DFT results

With CCSD(T) with measured sublimation enthalpies, we obtain for the MoO₂Cl₂/CH₃CH(CH₃)OH process for Mo, MoO₂Cl₂(g) + 3 CH₃CH(CH₃)OH(g) → Mo(s) + 3 CH₃C(CH₃)O(g) + 2 HCl(g) + 2 H₂O(g) a reaction enthalpy at 298 K of 1.16 eV. Calculations on the process that consumes RuO₄(g) and 4 CO(g) and evolves 4 CO₂(g) per atom of solid ruthenium deposited with ωB97M-V with measured sublimation enthalpies (remark: this method missed its lab check) yield a reaction enthalpy at 298 K of -11.37 eV.